DFT results

Si, Zn$_\text{Si}$-Zn$_\text{Si}$ pair, charge 0, spin 1, about D3d symmetry, nucleus: Si with 4 Si at 2.36 Å, 4.42 Å from the atom with the most spin, mean of 6 alike by DD-PBE0 on HSE06 geometries (remark: the ground state is unsure; probably depends on the cell's size; the isotropic part lacks core polarization) → isotropic ²⁹Si hyperfine coupling a 0.68 MHz, axial ²⁹Si hyperfine coupling b (A∥ = a + 2b) -0.24 MHz